First-principles data

CoSn4 (Ccce), (110) surface, 5.4 Å film by LDA -> density of states within about 0.2 eV of the Fermi level 0.674 states/eV per atom
ZrTi3Nb3 (P21/m), (110) surface, 7.7 Å film by r2SCAN -> density of states within about 0.2 eV of the Fermi level 1.298 states/eV per atom
SnTe3 (#129), (100) surface plane, film thickness 8.8 Å by MS-PBEl (remark: doubtful) -> density of states within about 0.2 eV of the Fermi level 0.399 states/eV per atom
Au5In (P2/m) by r2SCAN -> density of states within about 0.2 eV of the Fermi level 0.284 states/eV per atom
SrCa2Zn2Ga2 (#166), (11-20) surface plane, film thickness 9.0 Å by HSE12 -> density of states within about 0.2 eV of the Fermi level 0.233 states/eV per atom
WPd5Cu4 (#123) by r2SCAN+SOC -> density of states within about 0.2 eV of the Fermi level 0.559 states/eV per atom
Y2Pd4Sn (#166), (10-11) surface plane, film thickness 7.7 Å by r2SCAN -> density of states within about 0.2 eV of the Fermi level 0.539 states/eV per atom
Co3Al (Fm-3m) by HISS (remark: doubtful: the cells may be in different spin or electronic states, so their differences needn't come from the stated change) -> density of states within about 0.2 eV of the Fermi level 0.301 states/eV per atom, spin polarisation near the Fermi level -26.51 %, largest spin moment on one atom 2.126 μB
Ba2YS3, (10-10)-oriented slab, approximately 14 Å thick, indexed in the ordered unit cell, with Pb on the outermost Ba sites by PBEsol -> density of states within about 0.2 eV of the Fermi level 0.409 states/eV per atom
Cr (#229), (311) surface plane, film thickness 3.8 Å by PBEsol+SOC (remark: doubtful) -> density of states within about 0.2 eV of the Fermi level 1.065 states/eV per atom, largest spin moment on one atom 1.720 μB, largest orbital moment on one atom, in size 0.014 μB
Ca2W2N5 (#12), (001) surface plane, film thickness 17.1 Å by r2SCAN -> density of states within about 0.2 eV of the Fermi level 0.272 states/eV per atom
Au3Sn2Bi (#11), (010) surface plane, film thickness 6.3 Å by r2SCAN (remark: doubtful) -> density of states within about 0.2 eV of the Fermi level 0.399 states/eV per atom
Hf4Se (#122), (100) surface plane, film thickness 8.2 Å by r2SCAN -> density of states within about 0.2 eV of the Fermi level 1.114 states/eV per atom
La3CoAl3Sn2 (P-62m) by LDA -> density of states within about 0.2 eV of the Fermi level 0.558 states/eV per atom
Ti3AgS6 (#148), (11-20) surface plane, film thickness 5.8 Å by PBEsol -> density of states within about 0.2 eV of the Fermi level 0.760 states/eV per atom
Mg2LaZn4 (#139), (100) surface plane, film thickness 6.9 Å by r2SCAN+SOC (remark: doubtful) -> density of states within about 0.2 eV of the Fermi level 0.764 states/eV per atom
CaPd4Ge2 (#136), (001) surface plane, film thickness 3.9 Å by r2SCAN -> density of states within about 0.2 eV of the Fermi level 0.597 states/eV per atom
TaSn2PtSe8 (#6), nanosheet, thickness of 2 layers by HISS+SOC -> density of states within about 0.2 eV of the Fermi level 0.168 states/eV per atom
TiRuRhZn (#99) by r2SCAN+SOC -> density of states within about 0.2 eV of the Fermi level 0.490 states/eV per atom, mean Fermi velocity 4.175 10⁵ m/s
VPt3 (#194) by HSE06 -> density of states within about 0.2 eV of the Fermi level 0.586 states/eV per atom, spin polarisation near the Fermi level 71.23 %, largest spin moment on one atom 1.509 μB [expt.: VPt3 (phase not stated): ordered moment 1 μB (for V, 1.7 K, atomically ordered)]
HfZrVS6 (#149), nanosheet, 1-layer by rVV10 -> density of states within about 0.2 eV of the Fermi level 0.554 states/eV per atom, spin polarisation near the Fermi level 99.55 %, largest spin moment on one atom 1.029 μB
Sc2Ag2C (#166), (11-20) surface plane, film thickness 9.7 Å by r2SCAN+rVV10 -> density of states within about 0.2 eV of the Fermi level 0.471 states/eV per atom
YSc5P6 (#12), (010) surface plane, film thickness 16.9 Å by PBEsol -> density of states within about 0.2 eV of the Fermi level 0.216 states/eV per atom
Mg4In5Ga, (001)-oriented slab, approximately 14 Å thick, indexed in the ordered unit cell, with Al on the outermost In sites by HISS -> density of states within about 0.2 eV of the Fermi level 0.333 states/eV per atom
TiMoAl4, (001)-oriented slab, ~12 Å thick ({001} of the parent tetragonal lattice), outermost Ti replaced by Ni by PBEsol -> density of states within about 0.2 eV of the Fermi level 0.676 states/eV per atom
SrAuAg2 (#160), (11-20) surface plane, film thickness 9.3 Å by HSE12s -> density of states within about 0.2 eV of the Fermi level 0.333 states/eV per atom
Sc2GaSn3, (001) film, about 8 Å thick (on the ordered crystal's own axes), with Zn for the outermost Sn by PBEsol (remark: doubtful) -> density of states within about 0.2 eV of the Fermi level 0.982 states/eV per atom
AuAgCu2 (#47), (110) surface plane, film thickness 6.6 Å by r2SCAN -> density of states within about 0.2 eV of the Fermi level 0.285 states/eV per atom
Hf5Fe4Zn (#123), (110) surface plane, film thickness 8.8 Å by HSE06 -> density of states within about 0.2 eV of the Fermi level 0.556 states/eV per atom
Sr4In2Ga (R-3m), (10-11) surface, 4.8 Å film by WC -> density of states within about 0.2 eV of the Fermi level 1.575 states/eV per atom
TaMn2Co3 (#65), (010) surface plane, film thickness 12.3 Å by r2SCAN -> density of states within about 0.2 eV of the Fermi level 0.529 states/eV per atom, spin polarisation near the Fermi level 20.03 %, largest spin moment on one atom 3.789 μB
Pd6Cu2Ge (#189), (10-10) surface plane, film thickness 18.8 Å by HSE03 -> density of states within about 0.2 eV of the Fermi level 0.304 states/eV per atom